{"formula": "h-BN", "sg": "P6_3/mmc", "case": "complex of a Be-for-B substitution and a Si-for-B substitution, at the measured lattice, charge -1, spin 1/2, about C1 symmetry, nucleus: N with 1 B at 1.40 Å, 1 Be at 1.57 Å and 1 Si at 1.66 Å, 1.66 Å from the atom with the most spin", "xc": "hybrid DFT (HSE06)", "remark": "this charge is never the stable one", "nitrogen-14 hyperfine interaction tensor eigenvalue closest to zero [MHz]": 6.40, "¹⁴N HFC principal value Aii (second largest in magnitude) [MHz]": 6.82, "¹⁴N hyperfine A-tensor eigenvalue with the largest absolute value [MHz]": 22.7, "part of the ¹⁴N hyperfine constant a_iso due to core-electron spin polarization [MHz]": -5.01}
{"formula": "wurtzite GaN", "sg": "P63mc", "case": "K on Ga's site, charge -1, spin 1/2, about Cs symmetry, nucleus: N with 4 Ga at 1.93 to 1.96 Å, 2.81 Å from the atom with the most spin, mean of 2 alike", "xc": "hybrid DFT (HSE06)", "nitrogen-14 hyperfine interaction tensor eigenvalue closest to zero [MHz]": 2.66, "¹⁴N HFC principal value Aii (second largest in magnitude) [MHz]": 2.68, "¹⁴N hyperfine A-tensor eigenvalue with the largest absolute value [MHz]": 9.80, "part of the ¹⁴N hyperfine constant a_iso due to core-electron spin polarization [MHz]": -2.22}
{"formula": "w-AlN", "case": "complex of a Hf-for-Al substitution and a Ti-for-Al substitution, charge 0, spin 1, about C1 symmetry, nucleus: N with 3 Al at 1.88 to 1.90 Å and 1 Hf at 2.09 Å, 4.8 Å from the atom with the most spin", "xc": "hybrid DFT (HSE06)", "nitrogen-14 hyperfine interaction tensor eigenvalue closest to zero [MHz]": 2.39, "¹⁴N HFC principal value Aii (second largest in magnitude) [MHz]": 2.58, "¹⁴N hyperfine A-tensor eigenvalue with the largest absolute value [MHz]": 4.27, "part of the ¹⁴N hyperfine constant a_iso due to core-electron spin polarization [MHz]": -0.49}
{"formula": "β-N4Si3", "case": "Hg-for-Si substitution, charge +1, spin 3/2, about C1 symmetry, nucleus: N with 2 Si at 1.74 Å and 1 Hg at 2.13 Å, with the most spin", "xc": "hybrid DFT (HSE06)", "remark": "the ground state is unsure", "nitrogen-14 hyperfine interaction tensor eigenvalue closest to zero [MHz]": 1.40, "¹⁴N HFC principal value Aii (second largest in magnitude) [MHz]": -2.21, "¹⁴N hyperfine A-tensor eigenvalue with the largest absolute value [MHz]": 34.3, "part of the ¹⁴N hyperfine constant a_iso due to core-electron spin polarization [MHz]": -13.2}